Within PBEsol, a (110)-oriented surface of orthorhombic strontium stannate (No. 63) (9.2 Å thick) is found to have a surface formation energy of 1.1 J/m^2.
Within PBEsol, the (010) surface of orthorhombic NiGe (Pnma) (5.1 Å film) is found to have a surface formation energy of 1.7 J/m^2.
A (10-10)-oriented surface of trigonal V2W (No. 164) (14.7 Å thick) was studied in LDA (remark: doubtful: it includes the strain energy of another functional's geometry), where its surface formation energy equals 3.3 J/m^2.
Within r²SCAN, a (110)-oriented surface of monoclinic Pt5Cu (No. 12) (5.3 Å thick) is found to have a surface formation energy of 2.0 J/m^2.
A (001)-oriented surface of monoclinic Mg2GaAl2 (No. 10) (6.9 Å thick) was studied in r²SCAN, where its surface formation energy equals 0.9 J/m^2.
The (11-20) surface of MgPbSe2 (R3m) (12.0 Å film) was studied in HSE06, where its surface formation energy equals 0.3 J/m^2.
Within HISS, a (101)-oriented surface of tetragonal silver cadmium iodide (No. 121) (22.7 Å thick) (remark: doubtful: it includes the strain energy of another functional's geometry) is found to have a surface formation energy of 0.1 J/m^2.
A (100)-oriented surface of tetragonal PtIn5 (No. 140) (3.5 Å thick) was studied in PET-MAD-S 1.6 (machine-learned potential), where its surface formation energy equals 0.7 J/m^2.
Within r²SCAN+rVV10, a (0001)-oriented surface of hexagonal MnNi3 (No. 194) (6.1 Å thick) is found to have a surface formation energy of 2.4 J/m^2.
A (110)-oriented surface of δ-lithium metaaluminate (8.2 Å thick) was studied in r²SCAN, where its surface formation energy equals 2.2 J/m^2.
Within MS0, a (11-20)-oriented surface of rhombohedral Mg2Zn3STe4 (No. 160) (8.6 Å thick) (remark: doubtful: it includes the strain energy of another functional's geometry) is found to have a surface formation energy of 0.3 J/m^2.
A (001)-oriented surface of tetragonal TiNb4C4 (No. 87) (6.7 Å thick) was studied in LDA (remark: doubtful: it includes the strain energy of another functional's geometry), where its surface formation energy equals 2.1 J/m^2.
Within PBEsol, the (100) surface of Ti2BN (Cmcm) (4.7 Å film) is found to have a surface formation energy of 3.3 J/m^2.
A (100)-oriented surface of tetragonal UNi2P2 (No. 139) (5.6 Å thick) was studied in CHGNet 0.3.0 (machine-learned potential), where its surface formation energy equals 1.3 J/m^2.
A (100)-oriented surface of tetragonal RbMgBi (No. 129) (12.4 Å thick) was studied in LDA (remark: doubtful: it includes the strain energy of another functional's geometry), where its surface formation energy equals 0.5 J/m^2.
Within PET-OMat-S (machine-learned potential), the (110) surface of TaNb2W3 (P4/mmm) (6.8 Å film) is found to have a surface formation energy of 2.8 J/m^2.
A (100)-oriented surface of orthorhombic Cd2HgS3 (No. 36) (6.2 Å thick) was studied in HSE06, where its surface formation energy equals 0.4 J/m^2.
Within HISS, a (100)-oriented surface of triclinic BaI4 (No. 2) (23.0 Å thick) (remark: doubtful: it includes the strain energy of another functional's geometry) is found to have a surface formation energy of 0.1 J/m^2.
Within SevenNet-0 (machine-learned potential), a (100)-oriented surface of tetragonal Y2IrSi2 (No. 127) (9.7 Å thick) is found to have a surface formation energy of 1.1 J/m^2.
Within r²SCAN, a (10-10)-oriented surface of hexagonal Sc3Au2CuZn3 (No. 189) (6.1 Å thick) is found to have a surface formation energy of 1.6 J/m^2.
Within r²SCAN+D4, a (010)-oriented surface of monoclinic Sr5AgO6 (No. 12) (10.5 Å thick) is found to have a surface formation energy of 1.3 J/m^2.
The (110) surface of MgGa2 (I4/mmm) (10.7 Å film) was studied in PBEsol+D3(BJ) (remark: doubtful: it includes the strain energy of another functional's geometry), where its surface formation energy equals 1.0 J/m^2.
Within PET-OMat-S (machine-learned potential), a (010)-oriented surface of monoclinic Hf2CoSi2 (No. 12) (5.8 Å thick) is found to have a surface formation energy of 2.3 J/m^2.
A (110)-oriented surface of cubic Fe2NiGa (No. 216) (4.0 Å thick) was studied in PBEsol, where its surface formation energy equals 2.2 J/m^2.
Within r²SCAN+D3(BJ), a (100)-oriented surface of monoclinic V5Pd (No. 12) (13.3 Å thick) (remark: doubtful: it includes the strain energy of another functional's geometry) is found to have a surface formation energy of 3.7 J/m^2.
Within MS-B86bl, the (001) surface of BaPdSi (P213) (13.3 Å film) (remark: doubtful: it includes the strain energy of another functional's geometry) is found to have a surface formation energy of 0.9 J/m^2.
Within PBEsol, a (010)-oriented surface of monoclinic NbTi5C6 (No. 12) (4.6 Å thick) is found to have a surface formation energy of 3.9 J/m^2.
Within PET-OMAD-S (machine-learned potential), the (11-20) surface of RbBS2 (R-3c) (7.9 Å film) is found to have a surface formation energy of 0.2 J/m^2.
A (110)-oriented surface of tetragonal TiPd4 (No. 87) (13.1 Å thick) was studied in PBEsol, where its surface formation energy equals 2.0 J/m^2.
A (110)-oriented surface of tetragonal Ca2BiAs (No. 123) (7.5 Å thick) was studied in r²SCAN, where its surface formation energy equals 0.5 J/m^2.
A (001)-oriented surface of tetragonal sodium thioantimonate (10.8 Å thick) was studied in r²SCAN, where its surface formation energy equals 0.3 J/m^2.
The (110) surface of TaAl (I41/amd) (11.1 Å film) was studied in PET-OMAD-S (machine-learned potential), where its surface formation energy equals 2.5 J/m^2.